Formula & Symmetry & Functional & Remark & Formation energy [eV/atom] \\
\hline
tetragonal MoRu$_{4}$Al$_{3}$ & I4/mmm & r²SCAN+SOC & doubtful: it includes the strain energy of another functional's geometry & -0.63 \\
rhombohedral PtAgCu$_{2}$ & R$\bar{3}$m & r²SCAN & - & -0.02 \\